Relaxed structures from a DFT study of an α-In2Se3-type monolayer of Ga2S3

They can include metastable forms, forms that only their symmetry keeps from distorting, and reference structures, such as a clean host or a free molecule. Many lattices were held, and may come from another functional.

A free-standing sheet (2 Ga and 3 S atoms), relaxed in r2SCAN+rVV10 with the lattice free:
5
Lattice="3.1168 -1.7995 0 3.1392 1.8383 0 0 0 20" pbc="T T F"
S 2.414 -1.219 7
Ga 1.353 0.61 8.046
S 2.352 0.346 10
Ga 4.741 -0.721 11.954
S 3.738 1.074 13

A free-standing sheet (2 Ga and 3 S atoms), relaxed in r2SCAN with the lattice free:
5
Lattice="3.1355 -1.8103 0 3.1556 1.8451 0 0 0 20" pbc="T T F"
S 2.456 -1.193 6.993
Ga 1.386 0.646 8.03
S 2.343 0.359 10
Ga 4.751 -0.767 11.97
S 3.743 1.036 13.007

A free-standing sheet (2 Ga and 3 S atoms), relaxed in r2SCAN:
5
Lattice="3.1245 -1.8039 0 3.1245 1.8039 0 0 0 20" pbc="T T F"
S 2.447 -1.186 6.978
Ga 1.372 0.629 8.033
S 2.33 0.338 10
Ga 4.724 -0.781 11.967
S 3.709 1 13.022

A free-standing sheet (2 Ga and 3 S atoms), relaxed in PBEsol with the lattice free:
5
Lattice="3.0975 -1.7883 0 3.1247 1.8355 0 0 0 20" pbc="T T F"
S 2.342 -1.277 7.023
Ga 1.289 0.54 8.087
S 2.395 0.316 10
Ga 4.745 -0.627 11.913
S 3.748 1.158 12.977

A free-standing sheet (2 Ga and 3 S atoms), relaxed in LDA with the lattice free:
5
Lattice="3.0655 -1.7699 0 3.0933 1.818 0 0 0 20" pbc="T T F"
S 2.284 -1.306 7.055
Ga 1.245 0.49 8.116
S 2.391 0.301 10
Ga 4.72 -0.571 11.884
S 3.729 1.197 12.945

A free-standing sheet (4 Ga and 6 S atoms), loosely relaxed in r2SCAN+rVV10:
10
Lattice="6.2232 -3.593 0 3.1116 1.7965 0 0 0 20" pbc="T T F"
S 5.887 -2.823 6.948
S 2.776 -1.027 6.948
Ga 4.824 -1.07 8.011
Ga 1.713 0.727 8.01
S 8.341 -2.019 10.001
S 5.229 -0.223 10.001
Ga 4.689 -0.997 11.989
Ga 1.577 0.8 11.989
S 5.752 -2.749 13.053
S 2.64 -0.952 13.053

A free-standing sheet (2 Ga and 3 S atoms), loosely relaxed in r2SCAN+rVV10:
5
Lattice="3.1116 -1.7965 0 3.1116 1.7965 0 0 0 20" pbc="T T F"
S 1.243 -0.712 7.013
Ga 3.317 -0.712 8.056
S 3.337 -0.711 10.245
Ga 2.32 1.084 11.789
S 1.28 -0.712 12.918
